With HSE06, we obtain for O interstitial defect in a low-density amorphous InGaZnO4 network (5.53 g cm⁻³) (at a site where it rests at charge 0 as a peroxide ion, with O bonded to Zn at 2.00 Å, Ga at 2.05 Å, In at 2.38 Å, and O bonded to Zn at 1.97 Å, Zn at 2.11 Å) (remark: a learned potential made the glass; not checked against measurements, and a related check on crystals missed; the RPA puts such levels lower in energy; one site in one model; includes a lasting rearrangement of the glass) a trap depth Ec − Et (0/2−) of 1.08 eV.

With r2SCAN, we obtain for interstitial H in amorphous In-Ga-Zn-O with an In:Ga:Zn atomic ratio of 3:1:1 (168-atom cell, configuration 6) (remark: a learned potential made the glass; not checked against measurements; the RPA puts such levels lower in energy) a (+1/-1) CTL below the CBM (minimum-energy site for each charge, hydridic H only at -1) of -1.36 eV.